Simulation summary

r²SCAN with a full core hole predicts that an O atom (neighbours Ga at 1.81 Å (which has 4 O), Ga at 1.87 Å (6 O), Ga at 1.93 Å (5 O)) in a-InGaO (In:Ga = 1:2) (pristine, quenched model 2, 1 eV broadening, energies calibrated against the measured ZnO peak) (remark: not checked against measurements; a learned potential made the glass) has a peak cross-section of the O K-edge absorption (1st of 2 peaks) of 1.14 Mb and a peak cross-section of the O K-edge absorption (2nd of 2 peaks) of 0.56 Mb.

r²SCAN with half a core hole predicts that an O atom (of a hydroxyl; neighbours Ga at 1.93 Å (which has 5 O), In at 2.30 Å (6 O); H at 0.967 Å; 0.97 Å from the defect) at interstitial H (charge +1; as a hydroxyl; nearest metals Ga at 2.4 Å, In at 2.8 Å, Ga at 2.8 Å, Ga at 3.0 Å and In at 3.1 Å) in amorphous In-Ga-Zn oxide (In:Ga:Zn = 1:4:1) (1 eV broadening, energy scale calibrated to ZnO's measured peak) (remark: not checked against measurements; a learned potential made the glass) has a peak cross-section of the O K-edge absorption (1st of 4 peaks) of 1.32 Mb, a peak cross-section of the O K-edge absorption (2nd of 4 peaks) of 0.95 Mb, a peak cross-section of the O K-edge absorption (3rd of 4 peaks) of 0.98 Mb and a peak cross-section of the O K-edge absorption (4th of 4 peaks) of 0.55 Mb.

r²SCAN with half a core hole predicts that an O atom (neighbours Zn at 2.00 Å (which has 4 O), In at 2.11 Å (5 O), In at 2.19 Å (6 O), In at 2.41 Å (5 O); 3.24 Å from the defect) at an O vacancy (charge 0; the missing O was bonded to 3 In; nearest metals In at 1.7 Å, In at 1.8 Å, In at 2.1 Å, In at 3.5 Å and In at 3.8 Å) in amorphous In-Zn oxide (In:Zn = 5:1) (1 eV broadening, energy scale calibrated to ZnO's measured peak) (remark: not checked against measurements; a learned potential made the glass; it may ionize in a larger cell) has a peak cross-section of the O K-edge absorption (1st of 4 peaks) of 0.98 Mb, a peak cross-section of the O K-edge absorption (2nd of 4 peaks) of 0.85 Mb, a peak cross-section of the O K-edge absorption (3rd of 4 peaks) of 0.78 Mb and a peak cross-section of the O K-edge absorption (4th of 4 peaks) of 0.45 Mb.

r²SCAN with a full core hole predicts that an O atom (neighbours Zn at 1.89 Å (which has 4 O), Zn at 1.96 Å (4 O), Zn at 1.99 Å (4 O), Zn at 2.00 Å (4 O)) in a-GaZnO (Ga:Zn = 1:5) (pristine, quenched model 1, 1 eV broadening, energies calibrated against the measured ZnO peak) (remark: not checked against measurements; a learned potential made the glass) has a peak cross-section of the O K-edge absorption (1st of 2 peaks) of 1.25 Mb and a peak cross-section of the O K-edge absorption (2nd of 2 peaks) of 0.48 Mb.

LAK with a full core hole on r²SCAN geometries gives an O atom (neighbours In at 2.05 Å (which has 5 O), In at 2.12 Å (5 O), In at 2.13 Å (6 O)) in amorphous In-Ga-Zn oxide (In:Ga:Zn = 2:1:1) (defect-free, quenched sample 6, 1 eV broadening, energy scale calibrated to ZnO's measured peak) (remark: not checked against measurements; a learned potential made the glass) a peak cross-section of the O K-edge absorption (1st of 4 peaks) of 0.98 Mb, a peak cross-section of the O K-edge absorption (2nd of 4 peaks) of 0.82 Mb, a peak cross-section of the O K-edge absorption (3rd of 4 peaks) of 0.59 Mb and a peak cross-section of the O K-edge absorption (4th of 4 peaks) of 0.31 Mb.

LAK with a full core hole on r²SCAN geometries predicts that an O atom (neighbours Ga at 1.90 Å (which has 4 O), Zn at 2.01 Å (4 O), Zn at 2.07 Å (4 O), Ga at 2.11 Å (5 O)) in a-GaZnO (Ga:Zn = 1:1) (pristine, quenched model 2, 1 eV broadening, energies calibrated against the measured ZnO peak) (remark: not checked against measurements; a learned potential made the glass) has a peak cross-section of the O K-edge absorption (1st of 2 peaks) of 0.96 Mb and a peak cross-section of the O K-edge absorption (2nd of 2 peaks) of 1.16 Mb.

LAK with a full core hole on r²SCAN geometries gives an O atom (neighbours Zn at 1.94 Å (which has 4 O), Zn at 1.95 Å (5 O), Zn at 1.96 Å (4 O), Zn at 2.02 Å (4 O)) in amorphous InGaZnO_x (In/Ga/Zn molar ratio 2/1/2) (pristine, quenched model 5, 1 eV broadening, energies calibrated against the measured ZnO peak) (remark: not checked against measurements; a learned potential made the glass) a peak cross-section of the O K-edge absorption (1st of 2 peaks) of 1.22 Mb and a peak cross-section of the O K-edge absorption (2nd of 2 peaks) of 0.42 Mb.

LAK with a full core hole on r²SCAN geometries predicts that an O atom (of a hydroxyl; neighbours In at 2.16 Å (which has 5 O), In at 2.36 Å (7 O), In at 2.47 Å (6 O); H at 0.979 Å; 0.98 Å from the defect) at interstitial H (charge +1; as a hydroxyl; nearest metals In at 2.7 Å, In at 2.7 Å, In at 2.8 Å, In at 2.9 Å and In at 3.0 Å) in amorphous In-Ga oxide (In:Ga = 3:1) (1 eV broadening, energy scale calibrated to ZnO's measured peak) (remark: not checked against measurements; a learned potential made the glass; includes a lasting rearrangement of the glass) has a peak cross-section of the O K-edge absorption (1st of 3 peaks) of 1.07 Mb, a peak cross-section of the O K-edge absorption (2nd of 3 peaks) of 1.37 Mb and a peak cross-section of the O K-edge absorption (3rd of 3 peaks) of 0.38 Mb.

LAK with a full core hole on r²SCAN geometries gives an O atom (neighbours Ga at 1.82 Å (which has 4 O), Zn at 1.92 Å (4 O), Zn at 1.94 Å (4 O)) in a-GaZnO (Ga:Zn = 1:2) (pristine, quenched model 3, 1 eV broadening, energies calibrated against the measured ZnO peak) (remark: not checked against measurements; a learned potential made the glass) a peak cross-section of the O K-edge absorption (1st of 2 peaks) of 1.03 Mb and a peak cross-section of the O K-edge absorption (2nd of 2 peaks) of 0.37 Mb.

r²SCAN with a full core hole gives an O atom (neighbours In at 2.07 Å (which has 5 O), In at 2.07 Å (5 O), In at 2.09 Å (6 O)) in amorphous In-Ga oxide (In:Ga = 2:1) (defect-free, quenched sample 6, 1 eV broadening, energy scale calibrated to ZnO's measured peak) (remark: not checked against measurements; a learned potential made the glass) a peak cross-section of the O K-edge absorption (1st of 4 peaks) of 1.01 Mb, a peak cross-section of the O K-edge absorption (2nd of 4 peaks) of 0.87 Mb, a peak cross-section of the O K-edge absorption (3rd of 4 peaks) of 0.40 Mb and a peak cross-section of the O K-edge absorption (4th of 4 peaks) of 0.41 Mb.

r²SCAN with half a core hole gives an O atom (neighbours Zn at 1.93 Å (which has 4 O), Zn at 1.98 Å (5 O), Zn at 1.99 Å (4 O), Zn at 2.10 Å (5 O)) in amorphous In-Ga-Zn oxide (In:Ga:Zn = 1:1:4) (defect-free, quenched sample 5, 1 eV broadening, energy scale calibrated to ZnO's measured peak) (remark: not checked against measurements; a learned potential made the glass) a peak cross-section of the O K-edge absorption (1st of 3 peaks) of 1.23 Mb, a peak cross-section of the O K-edge absorption (2nd of 3 peaks) of 1.06 Mb and a peak cross-section of the O K-edge absorption (3rd of 3 peaks) of 0.79 Mb.

r²SCAN with a full core hole predicts that an O atom (neighbours Zn at 1.94 Å (which has 4 O), Zn at 1.94 Å (4 O), Zn at 1.98 Å (4 O), Zn at 2.05 Å (4 O)) in a-InGaZnO4 (low density, 4.75 g/cc) (pristine, quenched model 4, 1 eV broadening, energies calibrated against the measured ZnO peak) (remark: not checked against measurements; a learned potential made the glass) has a peak cross-section of the O K-edge absorption (1st of 3 peaks) of 1.01 Mb, a peak cross-section of the O K-edge absorption (2nd of 3 peaks) of 0.91 Mb and a peak cross-section of the O K-edge absorption (3rd of 3 peaks) of 0.44 Mb.

r²SCAN with a full core hole gives an O atom (neighbours Ga at 1.84 Å (which has 4 O), Ga at 1.86 Å (4 O), In at 2.12 Å (6 O)) in amorphous InGaZnO_x (In/Ga/Zn molar ratio 4/2/3) (pristine, quenched model 5, 1 eV broadening, energies calibrated against the measured ZnO peak) (remark: not checked against measurements; a learned potential made the glass) a peak cross-section of the O K-edge absorption (1st of 2 peaks) of 0.77 Mb and a peak cross-section of the O K-edge absorption (2nd of 2 peaks) of 1.11 Mb.

r²SCAN with a full core hole gives an O atom (neighbours Zn at 1.86 Å (which has 4 O), Zn at 1.88 Å (4 O), In at 2.03 Å (4 O)) in amorphous InGaZnO_x (In/Ga/Zn molar ratio 5/1/6) (pristine, quenched model 5, 1 eV broadening, energies calibrated against the measured ZnO peak) (remark: not checked against measurements; a learned potential made the glass) a peak cross-section of the O K-edge absorption (1st of 2 peaks) of 0.69 Mb and a peak cross-section of the O K-edge absorption (2nd of 2 peaks) of 1.02 Mb.

r²SCAN with a full core hole predicts that an O atom (neighbours Zn at 1.94 Å (which has 5 O), Zn at 1.98 Å (5 O), Zn at 2.01 Å (4 O), In at 2.26 Å (6 O)) in amorphous In-Zn oxide (In:Zn = 1:5) (defect-free, quenched sample 2, 1 eV broadening, energy scale calibrated to ZnO's measured peak) (remark: not checked against measurements; a learned potential made the glass) has a peak cross-section of the O K-edge absorption (1st of 2 peaks) of 0.89 Mb and a peak cross-section of the O K-edge absorption (2nd of 2 peaks) of 0.93 Mb.

LAK with a full core hole on r²SCAN geometries predicts that an O atom (of a hydroxyl; neighbours In at 2.19 Å (which has 6 O), In at 2.32 Å (6 O), In at 2.43 Å (7 O); H at 0.976 Å; 0.98 Å from the defect) at interstitial H (charge +1; as a hydroxyl; nearest metals In at 2.4 Å, In at 2.7 Å, In at 2.7 Å, In at 2.8 Å and In at 2.8 Å) in In2O3 in the amorphous state (spectrum broadened by 1 eV, photon energies calibrated using the experimental ZnO peak) (remark: not checked against measurements; a learned potential made the glass) has a peak cross-section of the O K-edge absorption (1st of 3 peaks) of 1.19 Mb, a peak cross-section of the O K-edge absorption (2nd of 3 peaks) of 0.81 Mb and a peak cross-section of the O K-edge absorption (3rd of 3 peaks) of 0.39 Mb.

r²SCAN with a full core hole predicts that an O atom (neighbours Ga at 1.81 Å (which has 4 O), Zn at 2.01 Å (4 O), Zn at 2.09 Å (4 O), Zn at 2.13 Å (5 O)) in amorphous InGaZnO_x (In/Ga/Zn molar ratio 2/1/3) (pristine, quenched model 5, 1 eV broadening, energies calibrated against the measured ZnO peak) (remark: not checked against measurements; a learned potential made the glass) has a peak cross-section of the O K-edge absorption (1st of 3 peaks) of 0.93 Mb, a peak cross-section of the O K-edge absorption (2nd of 3 peaks) of 0.95 Mb and a peak cross-section of the O K-edge absorption (3rd of 3 peaks) of 0.94 Mb.

r²SCAN with half a core hole predicts that an O atom (of a hydroxyl; neighbours Ga at 1.88 Å (which has 5 O), Ga at 1.88 Å (4 O); H at 0.971 Å; 0.97 Å from the defect) at interstitial H (charge +1; as a hydroxyl; nearest metals Ga at 2.4 Å, Ga at 2.5 Å, Ga at 2.7 Å, Ga at 2.7 Å and In at 3.5 Å) in amorphous In-Ga oxide (In:Ga = 1:5) (1 eV broadening, energy scale calibrated to ZnO's measured peak) (remark: not checked against measurements; a learned potential made the glass; includes a lasting rearrangement of the glass) has a peak cross-section of the O K-edge absorption (the only peak) of 1.93 Mb.

LAK with a full core hole on r²SCAN geometries predicts that an O atom (neighbours Zn at 1.88 Å (which has 4 O), In at 2.07 Å (5 O), In at 2.09 Å (6 O)) in amorphous InGaZnO_x (In/Ga/Zn molar ratio 2/3/1) (pristine, quenched model 4, 1 eV broadening, energies calibrated against the measured ZnO peak) (remark: not checked against measurements; a learned potential made the glass) has a peak cross-section of the O K-edge absorption (1st of 4 peaks) of 1.03 Mb, a peak cross-section of the O K-edge absorption (2nd of 4 peaks) of 0.58 Mb, a peak cross-section of the O K-edge absorption (3rd of 4 peaks) of 0.58 Mb and a peak cross-section of the O K-edge absorption (4th of 4 peaks) of 0.46 Mb.

r²SCAN with a full core hole predicts that an O atom (neighbours Ga at 2.00 Å (which has 6 O), Zn at 2.02 Å (4 O), In at 2.19 Å (6 O), In at 2.19 Å (5 O)) in amorphous InGaZnO_x (In/Ga/Zn molar ratio 1/2/1) (pristine, quenched model 8, 1 eV broadening, energies calibrated against the measured ZnO peak) (remark: not checked against measurements; a learned potential made the glass) has a peak cross-section of the O K-edge absorption (1st of 4 peaks) of 0.98 Mb, a peak cross-section of the O K-edge absorption (2nd of 4 peaks) of 0.96 Mb, a peak cross-section of the O K-edge absorption (3rd of 4 peaks) of 0.88 Mb and a peak cross-section of the O K-edge absorption (4th of 4 peaks) of 0.28 Mb.

r²SCAN with half a core hole predicts that an O atom (neighbours In at 2.01 Å (which has 4 O), In at 2.07 Å (6 O), In at 2.10 Å (6 O)) in a-InZnO (In:Zn = 1:1) (pristine, quenched model 7, 1 eV broadening, energies calibrated against the measured ZnO peak) (remark: not checked against measurements; a learned potential made the glass) has a peak cross-section of the O K-edge absorption (1st of 4 peaks) of 0.94 Mb, a peak cross-section of the O K-edge absorption (2nd of 4 peaks) of 0.80 Mb, a peak cross-section of the O K-edge absorption (3rd of 4 peaks) of 0.90 Mb and a peak cross-section of the O K-edge absorption (4th of 4 peaks) of 0.45 Mb.

r²SCAN with a full core hole gives an O atom (neighbours Zn at 1.96 Å (which has 5 O), In at 2.12 Å (6 O), In at 2.17 Å (6 O), In at 2.42 Å (6 O)) in a-InZnO (In:Zn = 2:1) (pristine, quenched model 8, 1 eV broadening, energies calibrated against the measured ZnO peak) (remark: not checked against measurements; a learned potential made the glass) a peak cross-section of the O K-edge absorption (1st of 4 peaks) of 0.95 Mb, a peak cross-section of the O K-edge absorption (2nd of 4 peaks) of 0.56 Mb, a peak cross-section of the O K-edge absorption (3rd of 4 peaks) of 0.91 Mb and a peak cross-section of the O K-edge absorption (4th of 4 peaks) of 0.42 Mb.

r²SCAN with half a core hole predicts that an O atom (of a hydroxyl; neighbours Ga at 1.89 Å (which has 4 O), Zn at 2.10 Å (5 O), Zn at 2.21 Å (4 O); H at 0.977 Å; 0.98 Å from the defect) at interstitial H (charge +1; as a hydroxyl; nearest metals Zn at 2.3 Å, Ga at 2.5 Å, Ga at 2.6 Å, Zn at 2.7 Å and Ga at 3.1 Å) in amorphous InGaZnO_x (In/Ga/Zn molar ratio 1/3/6) (spectrum broadened by 1 eV, photon energies calibrated using the experimental ZnO peak) (remark: not checked against measurements; a learned potential made the glass) has a peak cross-section of the O K-edge absorption (the only peak) of 1.66 Mb.

LAK with a full core hole on r²SCAN geometries predicts that an O atom (neighbours Ga at 1.84 Å (which has 4 O), Zn at 1.89 Å (5 O), In at 2.00 Å (5 O)) in amorphous InGaZnO_x (In/Ga/Zn molar ratio 3/2/1) (pristine, quenched model 1, 1 eV broadening, energies calibrated against the measured ZnO peak) (remark: not checked against measurements; a learned potential made the glass) has a peak cross-section of the O K-edge absorption (1st of 4 peaks) of 0.93 Mb, a peak cross-section of the O K-edge absorption (2nd of 4 peaks) of 0.94 Mb, a peak cross-section of the O K-edge absorption (3rd of 4 peaks) of 0.44 Mb and a peak cross-section of the O K-edge absorption (4th of 4 peaks) of 0.39 Mb.